Simulation summary

With PBEsol, we obtain for the (100) surface of La2Sb in I4/mmm (9.1 Å film) a D(E) averaged from about 0.2 eV below to about 0.2 eV above EF of 1.332 states/eV per atom.